Calculated properties

dissociative (e,2e) reaction of gas-phase RuO3 leading to neutral RuO2 and the O⁺ ion
functional: B2GP-PLYP-D3(BJ)//ωB97X-D3(BJ)
remark: not checked against measurements
thermochemical onset at 0 K: 18.45 eV

AlMe2Cl adsorbed on the bare Ru(10-10) surface, coverage 1.09 per nm², intact
functional: rev-vdW-DF2
remark: at best metastable, as a reacted form is lower in r2SCAN+rVV10
shortest Al(adsorbate)-Ru(surface) bond length: 2.49 Å

SrHfO3 with the perovskite structure, (111) film at +2% biaxial strain, space group P21/c, pseudocubic axes a ≤ b ≤ c
functional: LDA
remark: the same calculation in PBEsol on the r2SCAN+rVV10 structure missed its lab check
electronic contribution to the permittivity along a: 4.47
bb component of the electronic dielectric tensor: 4.47
optical-frequency dielectric constant for E ∥ c: 4.45

amorphous indium gallium zinc oxide with an atomic ratio of In:Ga:Zn = 3:1:2, O atom (bonded to 1 In, 2 Ga and 1 Zn at 1.99 to 2.25 Å), defect-free, quenched sample 7
functional: r2SCAN
remark: such values missed their lab check; a learned potential made the glass; the sign means little, as η is near 1
C_Q(¹⁷O): -3.20 MHz
quadrupolar asymmetry: 0.98

bare Mo(110), reaction Ru(EtCp)(NC4H4) → C11H12NRu* + H* (by C-H scission; Ru(EtCp)(NC4H4) = (ethylcyclopentadienyl)(pyrrolyl)ruthenium), 1.12 nm² cell
functional: optB88-vdW//r2SCAN+rVV10
remark: r2SCAN+rVV10 missed its lab check on barriers
saddle-point energy relative to the isolated reactants: -3.46 eV

amorphous gallium zinc oxide (1:1 Ga:Zn) with one O replaced by N, charge 0, with N bonded to Ga at 1.94 Å, Zn at 1.95 Å, Zn at 1.99 Å, Zn at 2.08 Å
functional: r2SCAN
remark: a learned potential made the glass
atoms-in-molecules (AIM) charge on that nitrogen atom: -1.23 e

the gas-phase silylation GaF3 + Si2H6 → Ga(SiH3)F2 + SiH3F
functional: ωB97M-V//ωB97X-D3(BJ)
remark: not checked against measurements
Δ‡H at 298 K (singlet PES, referenced to separated reactants): 31.6 kJ/mol

tetragonal ZrO2 (P42/nmc), clamped to the polar phase's (011) plane at -2% biaxial strain, in its own lowest orientation
functional: r2SCAN
remark: not checked against measurements
min(apc, bpc, cpc): 5.076 Å
intermediate-length cell edge in the pseudocubic setting: 5.076 Å
largest pseudocubic lattice parameter: 5.180 Å

N-substituted Si3Ge (P-4m2, 4.17% of the Si sublattice, dopant concentration 1.5×10²¹ cm⁻³), ordered alloy, periodic array of neutral dopants, site beside 4 Si, at the undoped r2SCAN lattice, site symmetry m, no spin-orbit coupling
functional: r2SCAN
remark: not checked against measurements; another form is close in energy, and other methods may prefer it
total magnetic moment per dopant: 1 μ_B
N local moment: 0.06 μ_B
magnetization on the sites adjacent to N: 0.24 μ_B

gas-phase reaction InMe2(OMe) → InMe2 + OMe
functional: CCSD(T)//PBE0-D3(BJ)
remark: not checked against measurements
BDE_298: 337.0 kJ/mol

amorphous indium gallium zinc oxide with an atomic ratio of In:Ga:Zn = 2:3:1, O atom (bonded to 3 Ga; 3.44 Å from the defect) at interstitial H (charge -1; as a hydroxyl; nearest metals Zn at 2.5 Å, Ga at 2.5 Å, Ga at 2.6 Å, Ga at 2.8 Å and Ga at 3.2 Å)
functional: LAK on r2SCAN geometries
remark: such values missed their lab check; a learned potential made the glass; metals trap two of the electrons, and in HSE06 such forms are almost never as stable as charge +1
C_Q(¹⁷O): 5.93 MHz

bare Si(001)-2×1, band of the Ge-H stretch of GeH bonded to three Si (one mode per cell) at the reacting site after the step SiH2Cl2(g) → SiHCl2* + H* (at neighbouring atoms of two dimers in one row (bare Ge and bare Ge)), 2.4 nm² cell
functional: PBEsol
remark: the product may have lower forms
mean internuclear distance r of the bonds taking part in the stretch: 1.549 Å